DFT results

| formula | symmetry | system | functional | remark | result |
|---|---|---|---|---|---|
| Ag5Al3 | R3m | Ga substituting for Al (site 1 of 3), 1 in 12 | LDA | - | mean density of states in a window of roughly ±0.4 eV centred on EF 0.279 states/eV per atom |
| hexagonal Sc6MnBi2 | P-62m, #189 | silicon-on-bismuth substitution, x_Si = 25% | PBEsol | - | mean density of states in a window of roughly ±0.4 eV centred on EF 0.822 states/eV per atom; spin polarization near EF -2.01 %; net magnetic moment of the simulation cell (spin only) 0.205 Bohr magnetons; maximum local spin moment 0.364 Bohr magnetons |
| triclinic Pt4SSe5Te2 | P1, #1 | neutral selenium interstitial, periodic cell with 24 atoms | rVV10 | - | mean density of states in a window of roughly ±0.4 eV centred on EF 0.335 states/eV per atom |
| cubic Ti4P3 | I-43d, #220 | neutral phosphorus interstitial, periodic cell with 28 atoms | rVV10 | - | mean density of states in a window of roughly ±0.4 eV centred on EF 0.699 states/eV per atom |
| GaFe3N4 | P-43m | - | r2SCAN | doubtful: a missing or small moment may come from starting with too little spin, or none | mean density of states in a window of roughly ±0.4 eV centred on EF 0.481 states/eV per atom; enthalpy of mixing ΔH_mix from the F-43m end members GaN and FeN 208.5 meV per atom |
| AgSbTe2 | P-3m1 | neutral Ag-on-Sb antisite (site 1 of 2), 36-atom cell | LDA | - | mean density of states in a window of roughly ±0.4 eV centred on EF 0.456 states/eV per atom |
| Ba2TiFeO6 | Fm-3m | - | SOGGA | - | mean density of states in a window of roughly ±0.4 eV centred on EF 0.316 states/eV per atom; spin polarization near EF 4.98 %; maximum local spin moment 2.939 Bohr magnetons |
| tetragonal TiPd2 | I4/mmm, #139 | - | optB88-vdW | - | mean density of states in a window of roughly ±0.4 eV centred on EF 0.650 states/eV per atom |
| rhombohedral TiTaC | R3m, #160 | tin-on-tantalum substitution (site 1 of 2), site fraction 1/8 | r2SCAN+rVV10 | - | mean density of states in a window of roughly ±0.4 eV centred on EF 0.594 states/eV per atom |
| tetragonal TaCuGa2 | P4/mmm, #123 | germanium-on-gallium substitution, site fraction 1/16 | r2SCAN+SOC | - | mean density of states in a window of roughly ±0.4 eV centred on EF 0.235 states/eV per atom |
| orthorhombic Zr2Zn3Ga3 | Pmmm, #47 | - | SG4 | - | mean density of states in a window of roughly ±0.4 eV centred on EF 0.264 states/eV per atom |
| IrCo | I41/amd | neutral Co vacancy, 36-atom cell | PBEsol | - | mean density of states in a window of roughly ±0.4 eV centred on EF 1.282 states/eV per atom; spin polarization near EF -15.03 %; maximum local spin moment 0.928 Bohr magnetons |
| cubic VCo3 | Pm-3m, #221 | gold-on-cobalt substitution, site fraction 1/24 | PBEsol | - | mean density of states in a window of roughly ±0.4 eV centred on EF 0.980 states/eV per atom |
| tetragonal TiNbZn2 | P4/mmm, #123 | neutral hydrogen interstitial defect, periodic cell with 32 atoms | rMS-RPBEl | - | mean density of states in a window of roughly ±0.4 eV centred on EF 0.620 states/eV per atom |
| tetragonal Ta2Nb2Mn | I4/mmm, #139 | neutral niobium-site vacancy, periodic cell with 25 atoms | SCAN | - | mean density of states in a window of roughly ±0.4 eV centred on EF 0.824 states/eV per atom |
| B2 TiRu | Pm-3m | Au substituting for Ru, 1 in 16 | r2SCAN+SOC | - | mean density of states in a window of roughly ±0.4 eV centred on EF 0.401 states/eV per atom |
| rhombohedral Hf5ZrS3 | R3, #146 | - | r2SCAN | - | mean density of states in a window of roughly ±0.4 eV centred on EF 0.296 states/eV per atom; Hill shear modulus 64.90 GPa; Young's modulus E in the Hill approximation 168.1 GPa; enthalpy of mixing ΔH_mix from the P-3m1 end members Zr2S and Hf2S 0.922 meV per atom; νH 0.295; polycrystalline longitudinal elastic wave velocity vl 4.671 km/s |
| tetragonal MgCu2SbS4 | I-42m, #121 | neutral antimony on the magnesium site, periodic cell with 32 atoms | HSE06 | - | mean density of states in a window of roughly ±0.4 eV centred on EF 0.253 states/eV per atom |
| tetragonal Ir3InAl2 | P4/mmm, #123 | gallium-on-indium substitution, site fraction 1/4 | PBEsol+D3(BJ)-ATM | - | mean density of states in a window of roughly ±0.4 eV centred on EF 0.234 states/eV per atom |
| IrB3 | P63/mmc | C substituting for B (6-fold site), 1 in 54 | r2SCAN | - | mean density of states in a window of roughly ±0.4 eV centred on EF 0.383 states/eV per atom |
| V5Ru6Si | Cmmm | neutral V vacancy (next to 8 Ru and 6 V), 36-atom cell | HSE06 | - | mean density of states in a window of roughly ±0.4 eV centred on EF 0.598 states/eV per atom |
| orthorhombic CaAuBi | Cmc21, #36 | - | PBEsol | - | mean density of states in a window of roughly ±0.4 eV centred on EF 0.218 states/eV per atom |
| La4Pt | I4/m | neutral H interstitial, 25-atom cell | PBEsol | - | mean density of states in a window of roughly ±0.4 eV centred on EF 1.221 states/eV per atom |
| triclinic Hf5ZrTi2N4 | P1, #1 | fluorine-on-nitrogen substitution (next to 3 Hf, 2 Ti and 1 Zr), site fraction 1/12 | r2SCAN | - | mean density of states in a window of roughly ±0.4 eV centred on EF 0.442 states/eV per atom |
| hexagonal Hf4GeC2Bi | P-6m2, #187 | neutral nitrogen interstitial defect, periodic cell with 32 atoms | HSE06 | - | mean density of states in a window of roughly ±0.4 eV centred on EF 0.310 states/eV per atom |
| cubic LaScAgGa | F-43m, #216 | neutral silver-site vacancy, periodic cell with 32 atoms | BLYP | - | mean density of states in a window of roughly ±0.4 eV centred on EF 1.004 states/eV per atom |
| monoclinic La4BiAsSe2 | P2/m, #10 | neutral arsenic interstitial, periodic cell with 32 atoms | r2SCAN | - | mean density of states in a window of roughly ±0.4 eV centred on EF 0.422 states/eV per atom |
| tetragonal ordered W0.125Mo0.875 | P4/mmm, #123 | neutral molybdenum-site vacancy (site 1 of 4), periodic cell with 32 atoms | PBEsol | doubtful | mean density of states in a window of roughly ±0.4 eV centred on EF 0.608 states/eV per atom |
| tetragonal La2CoCuC | P4/mmm, #123 | - | HSE06 | - | mean density of states in a window of roughly ±0.4 eV centred on EF 0.423 states/eV per atom |
| orthorhombic Cu2HgGeSe2Te2 | Fmm2, #42 | neutral germanium-site vacancy, periodic cell with 32 atoms | HSE06 | - | mean density of states in a window of roughly ±0.4 eV centred on EF 0.354 states/eV per atom |
| orthorhombic V4Cr3Ru | Pmmm, #47 | neutral vanadium-site vacancy (next to 6 Cr, 2 Ru and 6 V), periodic cell with 32 atoms | HSE06 | - | mean density of states in a window of roughly ±0.4 eV centred on EF 0.549 states/eV per atom |
| monoclinic ordered W0.5Mo4.5Ge3 | C2, #5 | neutral nitrogen interstitial defect, periodic cell with 32 atoms | HSE06 | - | mean density of states in a window of roughly ±0.4 eV centred on EF 0.532 states/eV per atom |